Calculations on TiSn3S8 in R-3m (-2% biaxial strain in the (11-20) plane) with PBEsol yield an energy relative to the unstrained cell of 5.626 meV/atom and a mean in-plane stress, positive in tension of -1.873 GPa.

With LDA, we obtain for a 2D form of tin disulfide (-1.2% biaxial strain in its plane) a hole mass (harmonic mean over directions) of 0.421 m_e, an energy relative to the unstrained cell of 3.797 meV/atom and a mean in-plane stress, positive in tension of -1.235 N/m.

With vdW-DF-cx, we obtain for Fe3PtNi12 in P4/mmm a density of states within about 0.4 eV of the Fermi level of 1.028 states/eV per atom, a spin polarisation near the Fermi level of -51.54 % and a largest spin moment on one atom of 2.906 μB.

With PBEsol, we obtain for Ca2AlSbO6 in Fm-3m an electron effective mass of 0.33 electron masses.

Calculations on InSn2Sb3 in Cm with PBEsol yield a formation energy of 0.10 eV per atom.

With r²SCAN, we obtain for Sc3GaSe3S3 in R3 a volume of 22.1 Å³ per atom.

With r²SCAN, we obtain for BaCoZnAl in R3m (+4.5% biaxial strain in the (11-20) plane) a density of states within about 0.2 eV of the Fermi level of 0.779 states/eV per atom, a mean Fermi velocity of 3.256 10⁵ m/s and a mean in-plane stress, positive in tension of 4.060 GPa.

Calculations on RhPdAs in P-62m (-1% uniaxial strain along [0001]) with r²SCAN yield a lattice constant a of 6.470 Å, a lattice constant c of 3.685 Å, a density of 10.60 g/cm³, a mean distance to the nearest neighbour of 2.474 Å, a shortest distance from As to its first shell of neighbours of 2.411 Å and a longest distance from As to its first shell of neighbours of 2.708 Å.

Calculations on PdRu6 in R-3m with r²SCAN yield a formation energy of 0.13 eV per atom.

With r²SCAN, we obtain for AuPd4In in Cmmm a bulk modulus of 162 GPa.

Calculations on PtFe15 in Pm-3m with OFR2 yield a magnetic moment of 2.32 μB per atom.

Calculations on Fe3Pd3Mn2 in Pmmm (-0.8% biaxial strain in the (001) plane) with PBEsol (remark: not the ground state) yield a magnetic moment of 2.05 μB per atom.